Relaxed structures from a DFT study of randomly placed Pd atoms on Co sites in CoSi2 (Fm-3m); 2.9 per 100 lattice sites, or 9% of the Co sites

They can include metastable forms, forms that only their symmetry keeps from distorting, and reference structures, such as a clean host or a free molecule. Many lattices were held, and may come from another functional. Learned potentials proposed many of the starting structures, and made any amorphous part.

A periodic cell (63 Co, 6 Pd and 138 Si atoms), relaxed in PBEsol with the lattice free:
207
Lattice="5.3433 -8.0335 8.0758 -10.6558 -8.0115 -2.6904 7.9641 -7.9962 -10.6964" pbc="T T T"
Si -1.444 -14.599 -12.057
Pd -0.044 -16.023 -10.669
Co -2.71 -13.324 -10.678
Co 2.621 -13.319 -10.662
Co 5.305 -10.659 -10.677
Co 7.94 -8.013 -10.652
Si 1.355 -17.421 -9.259
Si -4.029 -14.687 -9.343
Si -1.448 -14.59 -9.254
Si 1.353 -14.603 -9.251
Si 3.912 -14.604 -9.273
Si -1.352 -11.998 -9.34
Si 1.292 -11.978 -9.322
Si 3.981 -11.985 -9.325
Si 6.634 -11.994 -9.336
Si 3.971 -9.325 -9.333
Si 6.617 -9.345 -9.313
Si -1.441 -17.442 -9.246
Co -0.031 -18.708 -7.979
Co -2.699 -16.018 -7.991
Co 2.629 -16.018 -7.981
Co -5.348 -13.346 -8.029
Co -0.032 -13.331 -7.982
Co 5.311 -13.331 -7.999
Co -2.683 -10.672 -8.025
Co 2.648 -10.667 -7.997
Co 7.957 -10.692 -7.983
Co 5.306 -8.006 -7.987
Si 3.903 -17.415 -6.704
Si -4.026 -14.672 -6.678
Si -1.347 -14.696 -6.652
Si 3.914 -14.609 -6.706
Si 6.716 -14.607 -6.715
Si -6.677 -12.017 -6.716
Si -3.997 -12.028 -6.696
Si -1.362 -11.993 -6.67
Si 1.323 -12.008 -6.662
Si 3.974 -11.986 -6.653
Si 9.289 -12.028 -6.651
Si -1.331 -9.351 -6.7
Si -4.004 -9.334 -6.715
Si 1.313 -9.327 -6.678
Si 3.987 -9.35 -6.66
Si 3.97 -6.657 -6.676
Si 1.23 -19.966 -6.559
Si 4.045 -19.966 -6.56
Si -1.364 -17.35 -6.645
Si 1.295 -17.356 -6.631
Si 1.289 -14.669 -6.635
Si 6.64 -12.011 -6.636
Si 6.619 -9.337 -6.65
Co -5.331 -10.691 -5.376
Co -2.67 -8.011 -5.38
Co 2.634 -18.692 -5.287
Co -0.018 -16.024 -5.318
Pd 5.322 -16.021 -5.298
Co -2.676 -13.355 -5.346
Co 7.988 -13.351 -5.301
Co 2.646 -13.337 -5.317
Co -0.009 -10.675 -5.349
Co 5.313 -10.683 -5.312
Co 2.661 -8.008 -5.348
Si -3.984 -9.364 -4.053
Si -1.244 -6.753 -4.115
Si -4.071 -6.74 -4.129
Si -1.339 -17.375 -3.99
Si 9.329 -17.352 -3.954
Si 1.295 -17.347 -3.962
Si -3.998 -14.701 -4.023
Si -1.35 -14.679 -4.002
Si 1.316 -14.697 -3.985
Si 9.308 -14.688 -3.959
Si -6.657 -12.045 -4.04
Si -4.006 -12.022 -4.032
Si -1.327 -12.032 -4.022
Si 1.315 -11.999 -4
Si 3.997 -12.014 -3.979
Si 6.64 -12.002 -3.97
Si -6.609 -9.433 -3.979
Si 1.353 -9.366 -4.02
Si 6.646 -9.355 -3.972
Si -1.336 -9.347 -4.04
Si 3.981 -9.335 -3.998
Si 1.345 -6.663 -4.037
Si 3.997 -6.686 -4.008
Si 1.343 -4.016 -4.033
Si 1.308 -20.042 -3.947
Si 3.967 -20.018 -3.925
Si 6.64 -20.017 -3.939
Si 3.915 -17.435 -3.873
Si 6.719 -17.425 -3.869
Si 11.896 -14.767 -3.867
Si 3.902 -14.602 -3.893
Si 6.736 -14.622 -3.874
Si 9.299 -12.031 -3.948
Co -2.669 -16.03 -2.676
Co -5.335 -13.359 -2.696
Co 0.001 -13.352 -2.675
Co -7.999 -10.715 -2.687
Co -2.662 -10.685 -2.705
Co 2.669 -10.688 -2.663
Co -5.346 -8.018 -2.699
Co 0.036 -8.023 -2.705
Co 5.316 -8.012 -2.659
Pd -2.664 -5.329 -2.702
Co 2.661 -5.337 -2.692
Co -0.015 -18.698 -2.637
Co 5.317 -18.7 -2.594
Co 2.646 -16.022 -2.625
Co 8 -16.032 -2.601
Co 5.323 -13.351 -2.623
Co 10.625 -13.366 -2.594
Co 7.978 -10.686 -2.632
Si -4.005 -14.692 -1.387
Si -1.315 -14.71 -1.362
Si -6.667 -12.05 -1.356
Si -3.992 -12.038 -1.375
Si -1.324 -12.019 -1.36
Si -9.407 -9.445 -1.389
Si -6.616 -9.435 -1.403
Si -4.056 -9.426 -1.425
Si -1.236 -9.436 -1.429
Si -1.165 -6.677 -1.353
Si -6.631 -6.605 -1.382
Si 1.342 -4.017 -1.358
Si 1.306 -20.02 -1.28
Si -1.346 -17.356 -1.336
Si 1.337 -17.381 -1.304
Si 3.979 -17.353 -1.269
Si 6.667 -17.371 -1.257
Si 1.321 -14.677 -1.318
Si 4.004 -14.704 -1.287
Si 6.652 -14.688 -1.275
Si 9.32 -14.711 -1.256
Si 1.349 -12.038 -1.334
Si 3.987 -12.013 -1.314
Si 6.666 -12.031 -1.294
Si 9.299 -12.012 -1.28
Si 1.353 -9.351 -1.342
Si 4.005 -9.36 -1.328
Si 6.644 -9.343 -1.32
Si -4.13 -6.678 -1.329
Si 1.374 -6.682 -1.347
Si 3.991 -6.672 -1.345
Si -4.067 -3.921 -1.255
Si -1.253 -3.932 -1.259
Si 1.26 -1.413 -1.267
Si 11.947 -14.69 -1.238
Co 0.01 -16.036 0.004
Co 5.332 -16.034 0.046
Co 2.67 -13.361 0.024
Co 7.992 -13.366 0.049
Co -2.644 -13.349 -0.049
Co -5.331 -10.699 -0.007
Co 0.023 -10.697 -0.005
Co 5.326 -10.691 0.013
Pd -2.646 -8.032 0.015
Co 2.667 -8.015 -0.01
Co 0.03 -5.334 0.01
Si -3.988 -14.703 1.158
Si -1.259 -14.622 1.25
Si -1.245 -17.462 1.272
Si 1.354 -14.707 1.341
Si -6.736 -11.979 1.272
Si -3.914 -11.974 1.252
Si -1.311 -12.033 1.325
Si 1.344 -12.021 1.337
Si 4.009 -12.033 1.344
Si 1.364 -9.355 1.333
Si 3.988 -9.354 1.322
Si 6.67 -9.372 1.332
Si 1.357 -6.688 1.338
Si 3.995 -6.688 1.322
Si 3.999 -14.691 1.356
Si 6.678 -14.713 1.381
Si 6.656 -12.024 1.353
Si 9.331 -12.046 1.381
Si -4.051 -9.423 1.419
Si -1.234 -9.43 1.416
Si -1.235 -6.609 1.421
Si 1.338 -4.029 1.364
Co 5.315 -8.036 2.649
Pd -2.66 -16.043 2.683
Pd -5.324 -13.371 2.696
Co -0.004 -13.358 2.68
Co 5.347 -13.365 2.69
Co -2.649 -10.714 2.697
Co 2.674 -10.678 2.676
Co 7.996 -10.707 2.688
Co 0.038 -8.021 2.697
Co 2.657 -5.358 2.686
Si 6.586 -9.434 3.939
Si 3.925 -6.765 3.947
Si 1.282 -11.954 3.954
Si 4.074 -11.954 3.95
Si -1.239 -9.427 3.98
Si 3.997 -9.361 4.032
Si 1.358 -9.349 4.045
Si -1.27 -14.626 4.107
Si -1.321 -12.029 4.052
Si 1.35 -6.692 4.052
Si -3.992 -14.71 4.208
Co -2.648 -13.343 5.425
Co 0.019 -10.694 5.395
Co 5.337 -10.691 5.383
Co 2.679 -8.032 5.39
Si 3.993 -9.362 6.737

A periodic cell (63 Co, 6 Pd and 138 Si atoms), relaxed in PBEsol with the lattice free:
207
Lattice="8.0346 8.0449 -5.3559 -10.6879 8.0263 -2.6683 -0.0055 8.0197 13.3437" pbc="T T T"
Si -4.074 14.826 -6.76
Si -1.261 14.82 -6.761
Co 0.022 10.695 -5.333
Pd -2.646 13.393 -5.348
Si -3.9 9.394 -4.054
Si 4.008 6.716 -4.013
Si -1.292 9.347 -3.997
Si 1.358 9.365 -3.987
Si 4.009 9.4 -4.005
Si 6.696 9.409 -4.007
Si -3.983 11.907 -3.975
Si -6.76 11.988 -4.044
Si 4.028 12.05 -3.983
Si 1.363 12.053 -3.987
Si 1.367 14.739 -3.985
Si -3.992 14.91 -4.003
Si -1.235 11.967 -3.919
Si -1.244 14.823 -3.92
Co 2.674 5.376 -2.658
Pd -5.333 8.017 -2.655
Co 0.021 8.027 -2.658
Co 5.34 8.083 -2.681
Co -8.048 10.709 -2.655
Co 2.679 10.72 -2.668
Co 0.022 13.398 -2.659
Co -2.642 16.117 -2.656
Co -2.625 10.681 -2.637
Pd -5.343 13.405 -2.646
Si 3.932 6.806 -1.401
Si -1.325 4.013 -1.318
Si 1.313 4.028 -1.32
Si -3.932 4.073 -1.254
Si -1.312 6.697 -1.329
Si 1.328 6.7 -1.315
Si -1.297 9.35 -1.308
Si -9.379 9.382 -1.315
Si 1.343 9.387 -1.335
Si 4.003 9.404 -1.329
Si 6.693 9.43 -1.34
Si -1.297 12.057 -1.315
Si 1.351 12.052 -1.329
Si 4.021 12.062 -1.344
Si -1.307 14.74 -1.327
Si 1.368 14.736 -1.34
Si -3.906 14.826 -1.261
Si -4.009 17.434 -1.343
Si -1.3 17.429 -1.34
Si -6.744 6.623 -1.237
Si -3.917 6.623 -1.236
Si -6.754 9.433 -1.247
Si -3.918 9.417 -1.234
Si -6.76 11.989 -1.249
Si -3.918 11.981 -1.249
Co -0.013 0.018 -0.002
Co -2.666 2.68 0.023
Co -5.34 5.349 0.04
Co -0.003 5.358 0.011
Co -8.018 8.042 0.025
Co -2.648 8.021 0.033
Co 2.657 8.061 0.007
Co -5.337 10.707 0.024
Co 0.014 10.717 0.004
Co 5.348 10.727 -0.009
Co -2.647 13.396 -0.001
Co 2.689 13.392 -0.017
Co -5.339 16.076 -0.004
Co 0.027 16.073 -0.022
Co -2.661 18.75 -0.028
Si -1.336 4.025 1.349
Si 1.32 6.703 1.333
Si -9.353 9.397 1.348
Si -1.32 9.377 1.338
Si 1.326 9.378 1.336
Si 4.015 9.399 1.316
Si -9.358 12.049 1.346
Si -6.686 12.045 1.348
Si -3.988 12.05 1.343
Si -1.325 12.046 1.335
Si 1.354 12.057 1.312
Si 4.013 12.059 1.316
Si 6.69 12.062 1.313
Si -6.669 14.715 1.316
Si -4.005 14.722 1.32
Si -1.299 14.73 1.313
Si 1.349 14.72 1.306
Si 4.029 14.728 1.296
Si -3.984 17.407 1.292
Si -1.325 17.4 1.295
Si 1.36 17.405 1.288
Si -1.332 20.075 1.301
Si 1.308 4.027 1.35
Si -3.998 6.694 1.37
Si -1.335 6.68 1.355
Si 3.916 6.786 1.41
Si -6.672 9.371 1.365
Si -4.002 9.36 1.362
Co 2.676 10.719 2.646
Co -5.337 13.371 2.648
Co 0.021 13.384 2.643
Co 5.353 13.396 2.637
Co -2.643 16.054 2.625
Co 2.694 16.057 2.617
Co 0.006 18.735 2.622
Co -2.667 21.413 2.642
Co -0.006 2.69 2.685
Co -2.675 5.348 2.684
Co 2.653 5.359 2.679
Co -5.338 8.03 2.68
Co -0.006 8.029 2.664
Co -8.012 10.713 2.674
Co -2.663 10.706 2.66
Si -6.677 17.398 3.808
Si 4.002 9.377 3.95
Si -6.769 14.625 3.904
Si -3.904 14.634 3.898
Si 1.279 17.317 3.891
Si -3.925 17.462 3.878
Si -1.35 4.019 4.013
Si -4.012 6.683 4.01
Si -1.336 6.692 3.998
Si 1.306 6.681 3.993
Si -6.68 9.363 4.001
Si -3.998 9.367 3.995
Si -1.343 9.362 3.989
Si 1.338 9.372 3.959
Si -9.369 12.032 3.994
Si -6.672 12.028 3.995
Si -4.004 12.021 3.988
Si -1.315 12.038 3.969
Si 1.342 12.045 3.968
Si 4.015 12.062 3.951
Si 6.694 12.063 3.959
Si -1.31 14.71 3.974
Si 1.357 14.719 3.961
Si 4.021 14.72 3.969
Si 6.689 14.723 3.971
Si -1.316 17.388 3.963
Si -3.991 20.088 3.959
Si -1.337 20.069 3.959
Co -0.017 5.348 5.337
Co -2.672 8.023 5.321
Co 2.654 8.014 5.288
Co -5.339 10.699 5.323
Co 0.001 10.701 5.3
Co 5.362 10.729 5.274
Co -8.037 13.363 5.32
Co -2.642 13.357 5.306
Co 2.679 13.404 5.294
Pd -5.329 16.031 5.301
Co 0.011 16.047 5.303
Co 5.362 16.059 5.311
Co -2.659 18.72 5.295
Pd 2.691 18.723 5.316
Co 0.008 21.402 5.318
Si 1.249 9.281 6.573
Si -4.009 9.355 6.64
Si -1.342 9.36 6.641
Si -6.688 12.012 6.636
Si -3.995 12.017 6.632
Si 1.267 12.124 6.562
Si 4.082 12.126 6.559
Si -1.306 14.708 6.637
Si 4.015 14.728 6.641
Si 6.692 14.73 6.637
Si -1.312 17.374 6.646
Si -4.059 20.002 6.572
Si -1.263 19.982 6.581
Si -1.355 6.682 6.66
Si 1.315 6.672 6.653
Si -1.329 12.029 6.65
Si -6.765 14.631 6.713
Si -3.911 14.629 6.705
Si -9.386 14.688 6.655
Si 1.348 14.718 6.654
Si 1.279 17.31 6.732
Si 4.101 17.319 6.744
Si -3.918 17.437 6.713
Si 1.296 20.124 6.745
Si -6.69 17.362 6.801
Co -0.015 8.012 7.987
Co -2.652 10.693 7.975
Pd 2.659 10.712 7.987
Co -5.337 13.359 7.979
Co 0.003 13.386 7.989
Co 5.351 13.392 7.984
Co -8.056 16.027 8.019
Co -2.629 16.043 7.99
Co 2.683 16.045 8.004
Co -5.34 18.715 8.015
Si -3.931 9.279 9.241
Si -1.342 9.355 9.331
Si -1.331 12.037 9.322
Si -6.754 12.078 9.252
Si -3.928 12.079 9.26
Si -6.752 14.635 9.279
Si -3.922 14.646 9.27
Si -9.391 14.699 9.34
Si -1.305 14.711 9.346
Si 1.338 14.729 9.333
Si -6.776 17.437 9.314
Si 1.241 9.287 9.405
Si 1.257 12.119 9.415
Si 4.069 12.131 9.397
Co -0.023 10.704 10.679
Co -2.653 13.371 10.676
Si -1.343 9.368 12.007
Si 1.3 9.364 12.024

A periodic cell (63 Co, 6 Pd and 138 Si atoms), relaxed in PBEsol with the lattice free:
207
Lattice="10.6851 -2.6842 8.0254 2.6607 13.3535 -0.0086 -5.3499 2.6678 13.3801" pbc="T T T"
Si 3.915 11.931 1.24
Si 1.251 1.434 1.251
Si 1.328 4.022 1.328
Si 1.331 6.676 1.333
Si 1.329 9.317 1.333
Pd 2.653 0.019 2.662
Co -0.018 2.696 2.678
Co 2.66 5.335 2.665
Co 2.65 10.661 2.656
Si -1.35 1.347 4.008
Si 1.328 4.026 3.998
Si 4.001 4.01 3.99
Si 6.654 6.64 3.982
Si 1.319 6.673 3.993
Si 3.988 6.663 3.989
Si 1.311 9.338 4
Si 3.97 9.321 3.984
Si 6.586 9.254 4.046
Si 1.311 12 4.007
Si 1.243 1.419 4.076
Si 4.09 1.421 4.087
Si 3.901 11.939 4.069
Si 6.67 12.032 4.149
Co 2.674 2.68 5.348
Co 5.334 5.316 5.327
Co -0.013 5.355 5.334
Co 2.643 8.002 5.327
Co 8.014 7.973 5.342
Co 5.307 10.675 5.349
Co 2.639 13.343 5.348
Co 5.363 0.028 5.38
Co -0.006 10.67 5.351
Si -1.434 1.255 6.614
Si 1.404 1.265 6.627
Si -1.425 4.096 6.606
Si 1.393 4.083 6.605
Si 3.917 6.591 6.592
Si 6.742 6.568 6.611
Si 6.669 9.329 6.558
Si 9.435 9.252 6.649
Si 3.899 9.398 6.616
Si 6.775 -1.245 6.657
Si 9.361 1.34 6.684
Si 4.014 1.356 6.713
Si 6.7 1.36 6.709
Si 4.017 3.996 6.691
Si 6.676 3.983 6.682
Si 9.353 3.982 6.693
Si 9.363 6.629 6.704
Si -1.344 6.688 6.687
Si 1.311 6.686 6.681
Si 1.307 9.335 6.684
Si 1.309 12 6.69
Si 3.967 12.014 6.704
Si 6.602 12.09 6.654
Co 10.675 -2.678 8.02
Co 2.665 -0.002 8.04
Co 8.043 0.028 8.045
Pd -0.024 2.674 8.025
Co 5.342 2.673 8.031
Co 10.688 2.663 8.025
Co 2.659 5.336 8.023
Co 8.015 5.313 8.029
Co -0.006 8.002 8.021
Pd 5.317 7.974 8.04
Co 10.692 7.971 8.029
Co 2.643 10.68 8.03
Pd 8.033 10.68 8.044
Co -0.041 13.337 8.021
Si 9.353 -1.344 9.368
Si -1.429 1.255 9.43
Si 1.399 1.27 9.442
Si 4.023 1.349 9.372
Si 6.682 1.353 9.37
Si 9.355 1.356 9.373
Si 4.016 3.994 9.362
Si 6.675 3.985 9.372
Si 9.347 3.982 9.362
Si -1.428 4.093 9.438
Si 1.396 4.08 9.444
Si 9.356 6.639 9.37
Si -1.348 6.695 9.362
Si 1.309 6.685 9.359
Si -1.348 9.329 9.356
Si 1.304 9.333 9.363
Si 12.014 9.335 9.358
Si 3.904 9.408 9.446
Si -1.347 12.002 9.359
Si 1.302 11.998 9.355
Si 3.978 12.009 9.36
Si 6.594 12.092 9.449
Si 6.772 -1.248 9.456
Si 3.913 6.583 9.461
Si 6.754 6.572 9.458
Si 9.43 9.24 9.459
Si 6.676 9.324 9.535
Co 5.35 0.014 10.712
Co -2.698 2.677 10.703
Co 2.682 2.677 10.705
Co 8.007 2.673 10.707
Co 5.335 5.313 10.72
Co 10.676 5.315 10.693
Co -0.012 5.359 10.707
Co -2.681 8.011 10.695
Co 2.64 7.996 10.715
Co 8.027 7.974 10.742
Co -0.026 10.662 10.687
Co 5.321 10.681 10.727
Co 10.693 10.671 10.706
Co 2.644 13.34 10.691
Si -1.348 1.334 12.005
Si 1.336 1.336 12.018
Si 6.673 1.345 12.045
Si 9.331 1.334 12.025
Si 4.02 1.351 12.037
Si -4.021 4.013 12.026
Si -1.352 4.021 12.026
Si 1.34 4.02 12.035
Si 9.339 4.002 12.035
Si -1.351 6.686 12.033
Si 3.994 6.658 12.05
Si -1.351 9.336 12.033
Si 1.297 9.327 12.026
Si 3.993 9.319 12.037
Si -1.36 11.99 12.02
Si 1.311 11.994 11.999
Si 3.98 12.015 12.005
Si 6.683 12.015 12.033
Si 9.337 12.008 12.037
Si -1.36 14.692 12.017
Si 4.005 3.996 12.055
Si 6.675 3.992 12.051
Si 6.674 6.643 12.062
Si 9.353 6.64 12.054
Si 1.318 6.673 12.054
Si 6.669 9.33 12.062
Si 9.357 9.332 12.057
Co 0.006 2.689 13.329
Co 2.638 10.65 13.341
Co -0.034 13.328 13.329
Co 5.348 13.368 13.334
Co 7.994 -0.004 13.369
Co 5.342 2.672 13.389
Co 2.666 5.336 13.377
Co 8.01 5.32 13.385
Co -2.687 5.36 13.36
Co -0.023 8.002 13.376
Co 5.335 7.978 13.366
Co -2.685 10.661 13.37
Co 8.02 10.67 13.363
Si 4.004 11.999 14.53
Si 1.313 14.691 14.524
Si 1.414 1.422 14.617
Si -1.27 4.089 14.618
Si 3.916 9.245 14.626
Si 6.761 9.237 14.632
Si 1.23 11.921 14.61
Si 6.749 12.092 14.622
Si 4.018 1.348 14.714
Si 6.666 1.335 14.716
Si 1.344 4.016 14.707
Si 4.006 4.007 14.714
Si 6.668 4.003 14.72
Si 4 6.647 14.716
Si 6.668 6.639 14.715
Si -1.351 6.687 14.71
Si 1.322 6.667 14.702
Si 9.347 6.651 14.71
Si -1.364 9.328 14.703
Si 1.305 9.315 14.703
Si 9.346 9.315 14.71
Si -1.37 11.99 14.694
Si 9.334 12.011 14.71
Co 2.671 2.675 16.05
Co -0.001 5.339 16.038
Co 2.653 7.986 16.041
Co 8.016 7.968 16.046
Pd 5.36 10.648 16.034
Co -0.029 10.659 16.038
Pd 2.66 13.35 16.032
Co 5.347 0.005 16.053
Co 7.997 2.68 16.052
Co 5.333 5.333 16.052
Si 4.022 1.349 17.39
Si 6.662 1.341 17.387
Si 1.346 4.024 17.387
Si 4.007 4.006 17.392
Si 6.664 4.001 17.388
Si 3.996 6.646 17.387
Si 6.67 6.642 17.389
Si 1.33 6.659 17.382
Si 9.326 12.002 17.38
Si 1.416 1.416 17.468
Si 3.934 9.234 17.456
Si 6.748 9.233 17.467
Si 4.013 12.008 17.523
Si 6.75 12.087 17.465
Co 5.338 2.674 18.727
Co 2.668 5.335 18.728
Co 5.337 7.971 18.738
Co 8.004 10.659 18.728
Co 5.358 13.363 18.751
Si 4.026 1.35 20.081
Si 6.669 4.007 20.058
Si 6.671 6.646 20.065
Si 6.676 9.316 20.077
Si 6.682 11.992 20.082
